Simulation summary

| Crystal | System | Functional | Remark | Dissociation energy at 0 K [eV] |
|---|---|---|---|---|
| gas-phase cleavage of the parent ion NCO⁺ into the fragment ion CN⁺ and atomic O | parent molecule: the neutral radical of the isocyanato ligand | ωB97M-V//ωB97X-D3(BJ) | not checked against measurements | 8.34 |